According to r²SCAN+rVV10, Rb2HgBr (space group Cmcm) has a position of the reflectivity dip of 440 nm and a dip reflectivity R_dip of 5 %.
According to r²SCAN+rVV10, TaSe2S (space group Cmcm) has a position of the reflectivity dip of 580 nm and a dip reflectivity R_dip of 29 %.
At the r2SCAN meta-GGA level, LaMg2Ge2 (space group I4/mmm) shows a position of the reflectivity dip of 420 nm and a dip reflectivity R_dip of 47 %.
According to r2SCAN meta-GGA, Mg3In2Sn (space group Cmmm) has a position of the reflectivity dip of 610 nm and a dip reflectivity R_dip of 64 %.
At the r2SCAN meta-GGA level, CaScNi2Ge2 (space group P-3m1) shows a position of the reflectivity dip of 480 nm and a dip reflectivity R_dip of 35 %.
According to r2SCAN meta-GGA, Sr3Al4 (space group Immm) has a position of the reflectivity dip of 410 nm and a dip reflectivity R_dip of 39 %.
At the r²SCAN+rVV10 level, CaCu (space group P63/mmc) shows a position of the reflectivity dip of 410 nm and a dip reflectivity R_dip of 39 %.
According to r2SCAN meta-GGA, CaLa2Ru (space group C2/m) has a position of the reflectivity dip of 400 nm and a dip reflectivity R_dip of 48 %.
According to r2SCAN meta-GGA, WFeNiIr (space group I-4m2) has a position of the reflectivity dip of 430 nm and a dip reflectivity R_dip of 56 %.
According to r²SCAN+U, CuPt3O6 (space group Cmmm) has a position of the reflectivity dip of 520 nm and a dip reflectivity R_dip of 30 %.
According to r2SCAN meta-GGA, LaMo2Ge2C (space group P4/mmm) has a position of the reflectivity dip of 480 nm and a dip reflectivity R_dip of 41 %.
At the r2SCAN meta-GGA level, CaAg2TeS4 (space group Imma) shows a position of the reflectivity dip of 630 nm and a dip reflectivity R_dip of 42 %.
At the r²SCAN+rVV10 level, Sr2IrP (space group P2_1/m) shows a position of the reflectivity dip of 510 nm and a dip reflectivity R_dip of 32 %.
According to r2SCAN meta-GGA, Sr2Pd (space group Pnma) has a position of the reflectivity dip of 450 nm and a dip reflectivity R_dip of 37 %.
According to r2SCAN meta-GGA, Ag4Te (space group I4/m) has a position of the reflectivity dip of 390 nm and a dip reflectivity R_dip of 45 %.
At the r2SCAN meta-GGA level, Ba3Zn9Ga2 (space group Immm) shows a position of the reflectivity dip of 460 nm and a dip reflectivity R_dip of 50 %.